OFR2 predicts that orthorhombic Pd5Ni7 in Cmmm has a density of states within about 0.4 eV of the Fermi level of 1.347 states/eV per atom, a spin polarisation near the Fermi level of -62.90 % and a largest spin moment on one atom of 0.801 μB.

vdW-DF2 gives P substituting for As in BaInAs in Pnma (25% P) a density of states within about 0.4 eV of the Fermi level of 0.210 states/eV per atom.

GGA-PBEsol predicts that a neutral Fe-on-Mg antisite in MgTi2FeIr2Ga2 in P-4m2 (32-atom cell) has a density of states within about 0.4 eV of the Fermi level of 0.451 states/eV per atom, a spin polarisation near the Fermi level of 14.72 %, a net spin moment of the cell of 0.557 μB and a largest spin moment on one atom of 0.245 μB.

HSE gives molybdenum on the niobium site (Mo_{Nb}) in WC-type NbN (5.56% Mo) a density of states within about 0.4 eV of the Fermi level of 0.065 states/eV per atom.

HSE predicts that orthorhombic Rh5Cu2 in Immm has a density of states within about 0.4 eV of the Fermi level of 0.829 states/eV per atom.

HSE gives hexagonal CeIrAlH2 in P63/mmc (remark: doubtful: the cells may be in different spin or electronic states, so their differences needn't come from the stated change) a density of states within about 0.4 eV of the Fermi level of 0.523 states/eV per atom, a spin polarisation near the Fermi level of 48.45 % and a largest spin moment on one atom of 0.721 μB.

r²SCAN predicts that a neutral vacancy on the lanthanum sublattice (V_{La}) in orthorhombic La2Rh3PtP4 in C222 (30-atom cell) has a density of states within about 0.4 eV of the Fermi level of 0.509 states/eV per atom.

TM gives tantalum on the vanadium site (Ta_{V}) (site 1 of 3) in monoclinic V5Ni in C2/m (1 in 20) a density of states within about 0.4 eV of the Fermi level of 1.224 states/eV per atom.

SCAN predicts that Mn substituting for V (site 2 of 3) in V5Cr in Cmmm (20% Mn) has a density of states within about 0.4 eV of the Fermi level of 0.912 states/eV per atom.

HSE predicts that a neutral vacancy on the silicon sublattice (V_{Si}) (next to 1 Fe, 6 Mn and 6 Si) in rhombohedral Mn3FeSi4 in R3 (32-atom cell) has a density of states within about 0.4 eV of the Fermi level of 0.286 states/eV per atom, a spin polarisation near the Fermi level of -19.58 %, a net spin moment of the cell of 37.92 μB and a largest spin moment on one atom of 3.162 μB.

GGA-PBEsol predicts that scandium on the titanium site (Sc_{Ti}) in hexagonal Ti3Ir2In3 in P-62m (1 in 9) has a density of states within about 0.4 eV of the Fermi level of 0.514 states/eV per atom.

r²SCAN gives sulfur on the nitrogen site (S_{N}) in monoclinic CaLa2SnN in P2/m (1 in 6) a density of states within about 0.4 eV of the Fermi level of 0.539 states/eV per atom.

GGA-PBEsol predicts that manganese on the rhodium site (Mn_{Rh}) in L12 VRh3 (1 in 24) has a density of states within about 0.4 eV of the Fermi level of 0.744 states/eV per atom, a spin polarisation near the Fermi level of -4.21 %, a net spin moment of the cell of 1.68 μB and a largest spin moment on one atom of 2.054 μB.

r2SCAN+SOC predicts that a neutral vacancy on the lanthanum sublattice (V_{La}) (next to 10 Pt and 8 Zn) in orthorhombic La2Pt5Zn5 in Pmmm (24-atom cell) has a density of states within about 0.4 eV of the Fermi level of 0.415 states/eV per atom.

HSE predicts that Ge substituting for Bi in Pd5BiSe in P4/mmm (1 in 4) has a density of states within about 0.4 eV of the Fermi level of 0.435 states/eV per atom.

HISS gives lithium on the iron site (Li_{Fe}) in full-Heusler Co2FeAl (1 in 8) a density of states within about 0.4 eV of the Fermi level of 0.312 states/eV per atom, a spin polarisation near the Fermi level of -27.65 %, a net spin moment of the cell of 46.05 μB and a largest spin moment on one atom of 3.357 μB.

PBEsol+SOC predicts that VCr5Pd2 in P-4m2 has a density of states within about 0.4 eV of the Fermi level of 1.385 states/eV per atom and an energy of mixing from V3Pd and Cr3Pd in the Pm-3n structure of -0.107 meV/atom.

optPBE-vdW predicts that tungsten on the hafnium site (W_{Hf}) (next to 6 C) in trigonal HfZrCN in P3m1 (1 in 8) has a density of states within about 0.4 eV of the Fermi level of 0.284 states/eV per atom.

r2SCAN+D3(BJ)-ATM predicts that monoclinic Sc4AsSbBi2 in P2/m has a density of states within about 0.4 eV of the Fermi level of 0.195 states/eV per atom.

HSE gives a neutral In vacancy (next to 1 Hf, 4 In and 7 Ti) in HfTi5In6 in Immm (36-atom cell) a density of states within about 0.4 eV of the Fermi level of 0.558 states/eV per atom.

rVV10 predicts that monoclinic Pt4SSe4Te3 in Cm (remark: doubtful: it relaxed to a cell whose proportions differ from the given one's by over 8%) has a density of states within about 0.4 eV of the Fermi level of 0.345 states/eV per atom.

r2SCAN+SOC gives a neutral Ga vacancy (site 3 of 3) in Sr2ZnGa4Ge3 in P-4m2 (30-atom cell) a density of states within about 0.4 eV of the Fermi level of 0.267 states/eV per atom.

rVV10 predicts that orthorhombic TcBr3 in Pmmn has a density of states within about 0.4 eV of the Fermi level of 0.961 states/eV per atom.

r²SCAN gives zinc on the indium site (Zn_{In}) (site 8 of 8) in triclinic Mg2In4Ga in P1 (1 in 16) a density of states within about 0.4 eV of the Fermi level of 0.384 states/eV per atom.